{"compound": "monoclinic HfO2", "space_group": "P21/c", "system": "Ba on Hf's site next to Ti on Hf's site, charge -3, spin 1/2, about C1 symmetry, nucleus: Hf with 7 O at 2.03 to 2.26 Å, 3.34 Å from the atom with the most spin", "method": "HSE06", "remark": "hardly checked against measurements for such a metal; the isotropic part lacks core polarization", "¹⁷⁷Hf principal hyperfine coupling constant (smallest in magnitude) [MHz]": 6.98, "¹⁷⁷Hf principal hyperfine coupling constant (middle by magnitude) [MHz]": 7.52, "¹⁷⁷Hf HFC principal value A_ii (greatest in magnitude) [MHz]": 8.16}